Simulation summary

With rev-vdW-DF2//r²SCAN+rVV10, we obtain for (dimethylamino)dimethyl(octyl)silane adsorbed on amorphous SiO2 with 4.1 OH per nm² (2.90 nm² cell) (remark: not checked against measurements; crowded by its periodic images; one patch of a glass that a learned potential made; the slab has a lower form) a molecular adsorption energy (negative if bound) of -1.29 eV.
With optB88-vdW//rev-vdW-DF2, we obtain for SiH₂F₂ adsorption on Ni-terminated δ-Ni₂Si(100), axes ordered b < a < c (remark: the same calculation in rev-vdW-DF2 missed its lab check on binding energies) a Gibbs adsorption energy within the harmonic approximation at 200 °C and 10 Pa of -0.41 eV, a Gibbs adsorption energy within the harmonic approximation at 300 °C and 10 Pa of -0.16 eV and a Gibbs adsorption energy within the harmonic approximation at 400 °C and 10 Pa of 0.09 eV.
With LDA, we obtain for wurtzite GaN doped with 33.3% Gd on the cation sites ((0001) film, in-plane biaxial strain -1%, a single quasi-random Ga₃₂Gd₁₆N₄₈ configuration) (remark: not checked against measurements) an electromechanical coupling coefficient k_t² of 6.0 %.
Calculations on Cd on In's site in InAl7N8 [Cm] (an ordered alloy) with r²SCAN with HSE06 band edges (remark: a further charge may be stable; this method missed its lab check) yield a maximum stable charge state of 0.00 e and a lowest charge state that is stable of -1 e.